Computed values

Q: What does r2SCAN+rVV10 give for a surface Zr atom (bonded to 7 O, and to F of the adsorbate; 1.6 Å below the adsorbate-free surface's top heavy atom) beside reacted SiF4 (split into F3Si (on O and Zr) and F (on Zr)) on bare monoclinic ZrO2(-111) (coverage 0.75 per nm²) (remark: other products may be lower)?
A: The smallest bond length d(Zr–O) is 2.04 Å, the length of the longest zirconium–oxygen bond is 2.30 Å and the substrate–adsorbate bond distance d(Zr–F) is 2.65 Å.

Q: What does RPBE ΔSCF on r2SCAN+rVV10 geometries give for a Cl atom (bonded to Ti of the surface) of reacted ClF3 (split into Cl (on Ti), 2 × F (on Ti) and HF (with H from the slab, with no bond to the surface)) on TiN(111), with a full layer of O in the places of the next N, and H on one O in three (coverage 1.08 per nm²) (remark: not checked against measurements; an idealized termination; other products may be lower)?
A: The Cl 2p3/2 chemical shift from chlorine bonded to 3 F in the free ClF3 molecule, vacuum-referenced by adding the adsorbate-free surface's work function is -11.32 eV.

Task: estimate the HSE06 result for a threefold-coordinated Si site (two Si neighbors, one O neighbor) with F added to its dangling bond near the Al2O3/Si(001) boundary (0.6 Å into the silicon from its upper (001) interface with Al2O3 (interface 1)) (remark: one site in one model; the site was built around H, so may be tight; a lower structure may be missing; not checked against measurements).
Answer: F binding energy for a Fermi level at the top of the Si valence band, measured from interstitial F lying 8.0 Å into the Si (positive means bound) 2.02 eV, E_bind w.r.t. interstitial F lying 8.0 Å into the Si (mid-gap Fermi energy in Si, positive for exothermic binding) 3.14 eV and energy gained on trapping F from an interstitial site 8.0 Å deep in the Si with EF at the bottom of the Si conduction band 2.94 eV

Task: estimate the HSE06-D3//r2SCAN+rVV10 result for N2H4 adsorbed on the hydroxylated (0001) surface of α-Al2O3, with 15.3 bridging OH groups per nm² (intact molecule, surface coverage 0.73 nm^-2) (remark: not checked against measurements).
Answer: adsorption energy (negative if bound) -0.68 eV

Task: estimate the rev-vdW-DF2//r2SCAN+rVV10 result for the reaction OH(surface) + 1/2 Cl2(g) → Cl(surface) + 1/2 O2(g) + 1/2 H2(g) on 4H-SiC(0001), with one OH on each top Si atom, after replacing 3.1 OH per nm² by Cl (0.98 nm² cell) (remark: r2SCAN+rVV10 missed its lab check on metals; on the hexagonally stacked one of this polytype's two terraces; the starting surface has a lower form).
Answer: integral reaction energy at this coverage, averaged from zero coverage 1.96 eV

Q: What does a collision-limit estimate on ωB97M-V//PBE0-D3(BJ) give for the gas-phase reaction Al(thd)3 → Al(thd)2 + thd (thd: 2,2,6,6-tetramethyl-3,5-heptanedionato) (remark: not checked against measurements; the program warned about an electronic state)?
A: The log10 k∞ (s⁻¹), upper bound, 200 °C is -33.3, the log10 k∞ (s⁻¹), upper bound, 300 °C is -23.5 and the log10 k∞ (s⁻¹), upper bound, 400 °C is -16.7.

Task: estimate the r2SCAN+rVV10 result for a freestanding (101)-oriented HfO2 thin film 8 cation layers thick, cut from the ferroelectric orthorhombic Pca2_1 phase (unpassivated film, in-plane lattice biaxially strained by +1.5%, c is the polar axis) (remark: not checked against measurements; it may have no barrier to the lower form; only metastable).
Answer: eff. coordination no., cation layer 7 from the positive-polarization side 6.0 and eff. coordination no., cation layer 8 from the positive-polarization side 4.7

Task: estimate the PBE0-D3(BJ)//ωB97X-D3(BJ) result for the gas-phase oxidative addition RhCp + HCl → RhHCpCl (remark: the same calculation in ωB97M-V missed its lab check on transition metals' reaction enthalpies).
Answer: enthalpy change of the reaction at 298 K -185.6 kJ/mol

Task: estimate the r2SCAN + harmonic transition-state theory result for a Ga dangling bond (two As and one O neighbours) near the interface of Al2O3 on Ga-terminated GaAs(001) (0.5 Å into the GaAs from interface 2, the lower cation-terminated (001) face of GaAs against Al2O3, total charge 0, reaction: Ga• + H2 → Ga-H + H) (remark: one path at one site in one model; the released atom ends up bonded, not free; only H's modes are counted; no tunnelling; not checked against measurements).
Answer: KIE (kH/kD) of the forward reaction at 125 °C 4.0, KIE (kH/kD) of the forward reaction at 400 °C 2.7, kr,H/kr,D at 125 °C 2.6 and kr,H/kr,D at 400 °C 1.9

Task: estimate the r2SCAN-D4//ωB97X-D3(BJ) result for the gas-phase dissociative electron attachment e⁻ + SiH2(NMe2) → SiH(NMe2) + H⁻ (remark: not checked against measurements).
Answer: thermochemical threshold at 0 K 1.67 eV

Task: estimate the r2SCAN result for an O atom (bonded to 3 In and 1 Zn; 3.66 Å from the defect) at interstitial H (charge -1; as H on metal; nearest metals In at 1.8 Å, In at 2.2 Å, Zn at 2.4 Å, In at 2.5 Å and In at 3.1 Å) in amorphous multicomponent oxide with In, Ga and Zn cations in a mole ratio of 4:2:3 (remark: such values missed their lab check; a learned potential made the glass; usually not the lowest form at this charge).
Answer: electric quadrupole coupling constant C_Q of the O-17 nucleus -2.72 MHz and electric field gradient asymmetry parameter 0.37

Q: What does r2SCAN on HSE06 geometries give for Si on N's site in wurtzite GaN (space group P63mc) (charge 0, spin 1/2, about C1 symmetry, nucleus: Ga with 3 N at 1.91 to 1.93 Å and 1 Si at 2.31 Å, 2.31 Å from the atom with the most spin)?
A: The ⁶⁹Ga nuclear quadrupole coupling eQV_zz/h is 27.8 MHz and the net spin within the atom's Voronoi cell is 0.145 electrons.